DFT results

r2SCAN meta-GGA gives Ca2GaSbO6 (P21/c) (at 300 K) a lattice thermal conductivity of 6.7 W/(m K), an isotopically pure lattice thermal conductivity of 6.7 W/(m K), a lattice thermal conductivity in 100 nm grains of 4.8 W/(m K), a lattice thermal diffusivity of 2.4 mm²/s, an isochoric heat capacity of 2.82 MJ/(m³ K) and a heat capacity weighted anharmonic linewidth percent of frequency of 1.9.